Within rev-vdW-DF2, the reaction NH* + O* → OH* + N* on Ru(10$\bar{1}$1) (remark: not checked against measurements) is found to have a ΔE$_{rxn}$ (species adsorbed separately) of 0.56 eV.
Within r2SCAN+rVV10//rev-vdW-DF2, the reaction Mo((CH3)3CN)2(N(CH3)2)2* → Mo((CH3)3CN)(N(CH3)2)2* + (CH3)3CN* on Mo(110) precovered with 9.1 O per nm² (1.75 nm² cell) (remark: this method puts whole depositions too far uphill; the layer rearranges into a higher form than its reference, and a lower one may exist) is found to have a ΔE$_{rxn}$ (species adsorbed separately) of -2.43 eV.